r2SCAN+rVV10 predicts that the reaction O-AlMe2* + Me2NNH2 → O-AlMe(NHNMe2)* + CH4 (co-reactant's ligand exchange; following O-H* + AlMe3 → O-AlMe2* + CH4; the grafted Al is bonded to one O and one OH of the surface) on α-cristobalite SiO2(101) surface with 4.9 single silanol groups/nm² (simulation cell of area 1.63 nm²) (remark: this method missed its lab check on barriers) has an activation barrier (from the adsorbed state) of 0.77 eV, a transition-state energy (relative to the separated reactants) of -0.43 eV and a reverse barrier (from the adsorbed products) of 0.57 eV.